r2SCAN+rVV10 with independent particles and HSE06's gap, at 589 nm run on B4 F4 H16 P4 in Cm, no. 8, gap: HSE06, wavelength: 589, thickness: 500 finished: sub-direct-gap refractive index n(589 nm) = 1.69, birefringence at 589 nm (if below the direct band gap) = 0.131
r2SCAN with independent particles and G0W0's gap, at 589 nm run on O52 Sn27 in P2/m, no. 10, gap: G0W0, wavelength: 589, thickness: 500 finished: sub-direct-gap refractive index n(589 nm) = 1.95, birefringence at 589 nm (if below the direct band gap) = 0.126